Ni4GeS4Se (R3m, no. 160) | DFT (r2SCAN) | volume: 14.4 Å³ per atom